Calculated properties

We ran optB88-vdW//rev-vdW-DF2 on the elementary step Pt(CH<sub>2</sub>CHCH<sub>2</sub>)<sub>2</sub>* → Pt(CH<sub>2</sub>CHCH<sub>2</sub>)* + CH<sub>2</sub>CHCH<sub>2</sub>* on Si-terminated PtSi(011) (b < a < c setting) (remark: the same calculation in rev-vdW-DF2 missed its lab check) and found that its forward activation barrier from the adsorbed reactant is 0.51 eV and its energy of the activated complex relative to the reactant in the gas phase is -3.42 eV.
When an isolated pair of neutral Si and Os atoms (lowest electronic state found, relative to the separate atoms) is calculated with scalar-relativistic LDA (remark: not checked against measurements; lacks spin-orbit coupling, which matters here), the interaction energy at a separation of 0.9 Å is 182.1 eV, the interaction energy at a separation of 1 Å is 111.7 eV, the interaction energy at a separation of 1.1 Å is 68.33 eV, the interaction energy at a separation of 1.2 Å is 41.47 eV, the interaction energy at a separation of 1.3 Å is 24.73 eV and the interaction energy at a separation of 1.4 Å is 13.59 eV.
We ran DFT (r2SCAN) on an O atom (bonded to 4 In; 3.19 Å from the defect) at an O vacancy holding two H (charge +2; as one H on metal and a hydroxyl; the missing O was bonded to 2 In, 1 Ga and 1 Zn; nearest metals In at 2.1 Å, Zn at 2.2 Å, In at 2.2 Å, Ga at 2.4 Å and Ga at 3.7 Å) in amorphous 10:1:1 indium-gallium-zinc oxide (remark: not checked against measurements; a learned potential made the glass; without the cell's charged background, about 0.2 eV higher per unit of positive charge; with the core hole its sign may differ) and found that its O 1s BE shift (initial state only) vs. mean O BE of the defect-free film is 0.42 eV and its defect-induced initial-state shift in the O 1s binding energy of the same atom is -0.02 eV.
When L12 ZrPt<sub>3</sub> (Pm-3m) is calculated with RPBE + Boltzmann transport with electron-phonon scattering (remark: the same calculation in r2SCAN missed its lab check on Hall coefficients for a constant mean free path), the ordinary Hall coefficient for ω<sub>cτ</sub> ≪ 1 at 295 K (R<sub>H</sub> < 0 for electrons) is 38.7 ×10⁻¹⁰ m³/C and the phonon-limited μ<sub>H</sub>(295 K) is 320 cm2/V·s.
When the band of the rock of CH3 bonded to C (mixed with the C-C stretch of CH3 bonded to C; N-C stretch of CH2 bonded to C and N; the 2nd highest in wavenumber of 3 such; 3 modes per cell) at the reacting site after the step N-H* + Hf(NEtMe)4 → N-Hf(NEtMe)3* + HNEtMe on AlN(10-10) with NH<sub>2</sub> and H coadsorbed one per site on all first-layer Al and N atoms respectively (cell area 0.9 nm²) is calculated with DFT (PBEsol) (remark: not checked against measurements; the product may have lower forms; rough, from few k-points), the infrared band strength per cell, summed over the two in-plane axes is 190 km/mol.
When C<sub>2</sub>H<sub>4</sub> adsorbed on hydroxylated α-quartz SiO<sub>2</sub>(0001) with 9.7 geminal OH groups per nm² (non-dissociative adsorption, θ = 0.70 nm⁻²) is calculated with r2SCAN+rVV10, the deformation energy of the surface is 0.01 eV, the adsorbate deformation energy is 0.00 eV, the adsorbate-surface interaction energy relative to the deformed fragments is -0.26 eV, the nonlocal dispersion contribution to the adsorption energy is -0.13 eV, the ΔZPE of adsorption is 0.03 eV and the harmonic wavenumber of the highest-frequency adsorbate mode is 3224 cm^-1.
When gaseous ZnMe(OMe) (name: methoxo(methyl)zinc) is calculated with ωB97M-V//ωB97X-D3(BJ) (remark: not checked against measurements), the vertical ionization potential is 9.46 eV and the AIE is 9.06 eV.
When a surface O atom (bonded to H, and to S of the adsorbate; accepting an H bond from O, donating an H bond to O; 0.1 Å below the adsorbate-free surface's top heavy atom) beside reacted atomic S (turned into HOS (with OH from the slab, on Al)) on amorphous Al2O3 with 7.2 OH per nm² (coverage 0.90 per nm²) is calculated with HSE06 ΔSCF on r2SCAN+rVV10 geometries (remark: its lab check passed, but had no case like this; one small patch, and a learned potential made the glass; the surface is metastable, as it has a lower form; other products may be lower), the O 1s binding energy (referenced to the vacuum level of the adsorbate-free surface, calibrated to one measured line) is 537.69 eV and the O 1s core-level shift with respect to the substrate line is 1.70 eV.
When the reaction HfCp2Me2 → Hf(C5H5)Me2* + C5H5* (HfCp2Me2 = bis(cyclopentadienyl)dimethylhafnium) on clean Pt(111) (1.07 nm² supercell) is calculated with r2SCAN+rVV10 (remark: its electronic state is in doubt), the smallest of the 5 scissile hafnium–carbon bond distances at the transition state is 2.57 Å, the longest hafnium–carbon distance in the transition state among the 5 such bonds broken in the reaction is 3.58 Å and the lower bound on the magnitude of the imaginary vibrational frequency at the transition state is 38 cm^-1.
When the aqueous speciation reaction [Ge(C<sub>3</sub>H<sub>3</sub>O<sub>4</sub>)(OH)<sub>3</sub>] + C<sub>3</sub>H<sub>4</sub>O<sub>4</sub> = [Ge(C<sub>3</sub>H<sub>2</sub>O<sub>4</sub>)<sub>2</sub>(H<sub>2</sub>O)<sub>2</sub>] + H<sub>2</sub>O (ligand, in any protonation state: malonate) is calculated with LC-ωPBE-D3(BJ)/SMD//B3LYP-D4 with no outer waters (remark: not checked against measurements, and ωB97M-V/SMD's mean absolute error on binding constants is 8.1 log units), the log K value for the reaction at 25 °C is -2.7.
We ran r2SCAN ΔSCF on r2SCAN+rVV10 geometries on a surface O atom (bonded to 2 W; 1.8 Å below the surface's top heavy atom; one of 8 alike) of bare m-WO<sub>3</sub>(001) surface (remark: its lab check passed, but had no case like this) and found that its O 1s photoelectron peak position on a vacuum-referenced binding-energy scale calibrated with one experimental line is 537.05 eV, its O 1s core-level shift with respect to the substrate line is 0.11 eV, its initial-state part of BE(O 1s) − BE(substrate O 1s) is -0.10 eV and its final-state contribution to the O 1s core-level shift relative to the substrate peak is 0.21 eV.
When RuO on Ru(10-15) is calculated with rev-vdW-DF2, the d<sub>min</sub>(Ru_ads-Ru_surf) is 2.48 Å, the nearest surface Ru distance from adsorbate O is 2.06 Å and the Ru–O bond length in the adsorbate is 2.00 Å.
When one Ta atom on free-standing monolayer GaS with one S vacancy in the upper face is calculated with rev-vdW-DF2 on r2SCAN+rVV10 geometries (remark: the same calculation in r2SCAN+rVV10 missed its lab check), the E<sub>ads</sub> at the most favorable site, referenced to the isolated atom, positive for binding is 6.19 eV and the energy of the lowest-energy site referenced to the adatom on the pristine sheet is -3.00 eV.
We ran ωB97M-V//ωB97X-D3(BJ) on gaseous ZrI2 (name: zirconium diiodide) (remark: a ground state's spin is unsure) and found that its proportion of Zr 5s character in the extra electron's orbital in the optimised anion structure is 53 %, its proportion of Zr 4d character in the extra electron's orbital in the optimised anion structure is 45 % and its r<sub>rms</sub> of the extra electron's orbital in the relaxed anion is 2.1 Å.
When perovskite BaTiO3 ((001) film at +1% biaxial strain, space group Amm2, pseudocubic axes a ≤ b) is calculated with DFT (PBEsol) (remark: not checked against measurements), the lattice parameter a is 4.030 Å, the b-axis length is 4.030 Å, the c-axis length is 3.937 Å, the cell volume per formula unit is 63.93 Å3 and the mean bridging-anion bond angle between neighbouring octahedra is 172.2 degrees.
We ran DFT (r2SCAN) on the 60 Zn atoms in amorphous In-Zn oxide (In:Zn = 1:5) (defect-free, quenched sample 2) (remark: such values missed their lab check; a learned potential made the glass) and found that its average absolute nuclear quadrupole coupling constant C_Q of ⁶⁷Zn across all sites is 19.3 MHz, its mean absolute ⁶⁷Zn C_Q of the 47 ZnO4 sites is 19.6 MHz and its mean absolute ⁶⁷Zn C_Q of the 12 ZnO5 sites is 15.6 MHz.
When an O vacancy holding one H (charge 0; as H on metal; the missing O was bonded to 3 Ga; nearest metals Ga at 1.8 Å, Ga at 1.8 Å, Ga at 2.4 Å, Ga at 3.4 Å and Ga at 3.5 Å) in amorphous indium-gallium oxide (1:5 In:Ga) is calculated with hybrid DFT (HSE06) (remark: not checked against measurements; a learned potential made the glass), the energy relative to the average of the two neighboring charge states (positive if this form is never stable) is 1.52 eV.
When an ordered monolayer of the carboxylic acid C7H6O2 (R-COOH → RCOO* + ½ H2, R = phenyl) on bare Cu(100) (4.51 molecules per nm², 2 per cell) is calculated with optB88-vdW on rev-vdW-DF2 geometries (remark: not checked against measurements; noisy by about 0.05 eV), the substrate work function before coating is 4.83 eV.
When interstitial W in wurtzite CdSe (P63mc) is calculated with hybrid DFT (HSE06) (remark: a lower state may be missing; this method missed its lab check on levels), the zero-phonon line for hole capture in charge state +2 is 1.35 eV, the lattice reorganization energy λ (h⁺ capture, initial q = +2) is 0.66 eV, the mean phonon energy of the q → q + 1 hole-capture transition with q = +2 is 15 meV, the lower bound on the Huang–Rhys factor S for hole capture in charge state +2 is 44.5, the classical NMP hole-capture barrier (initial charge state +2) is 0.18 eV and the photoluminescence peak energy for radiative recombination of a valence-band hole with the defect in charge state +2 is 0.69 eV.
We ran rev-vdW-DF2 on the reaction 8 IrSi(s) + Si2H6(g) → 2 Ir4Si5(s) + 3 H2(g) (remark: not checked against measurements) and found that its ΔE<sub>el</sub> for the reaction is -1.53 eV, its reaction free energy at 200 °C with each gas at 1 bar is -2.31 eV, its reaction free energy at 300 °C with each gas at 1 bar is -2.46 eV and its reaction free energy at 400 °C with each gas at 1 bar is -2.60 eV.
We ran scalar-relativistic PBE0 on an isolated system of one neutral calcium atom and one neutral iron atom (ΔE = E<sub>pair</sub> − ΣE_atom, lowest electronic state identified) (remark: not checked against measurements) and found that its interaction energy at a separation of 0.2 Å is 9799.9 eV, its interaction energy at a separation of 0.25 Å is 6092.3 eV, its interaction energy at a separation of 0.3 Å is 3926.5 eV, its interaction energy at a separation of 0.35 Å is 2626.2 eV, its interaction energy at a separation of 0.4 Å is 1830.3 eV and its interaction energy at a separation of 0.45 Å is 1327.0 eV.
We ran PBE0-D3(BJ) on gaseous Mo(NtBu)2H(NMe2) and found that its molecular dipole is 2.14 D, its orbital energy of the HOMO is -6.56 eV, its theoretical HOMO-LUMO separation is 5.51 eV, its zero-point vibrational energy is 899.0 kJ/mol, its standard-state entropy at 298 K is 599 J/(mol K) and its harmonic wavenumber of the strongest infrared band is 1273 cm^-1.
When the reaction AlH(dmap)* → AlH* + dmap* on Al-terminated θ-CuAl2(001) (dmap: 1-dimethylamino-2-propoxide) is calculated with RPBE//rev-vdW-DF2 (remark: DFT didn't follow the whole path), the forward activation barrier from the adsorbed reactant is 1.38 eV.
When the gas-phase reaction ZnH(OMe) → Zn + MeOH is calculated with PBE0-D3(BJ) (remark: not checked against measurements), the ΔH^‡(298 K), single step is 248.9 kJ/mol and the single-step entropy of activation, ΔS‡, at 298 K and 1 bar is 15 J/(mol K).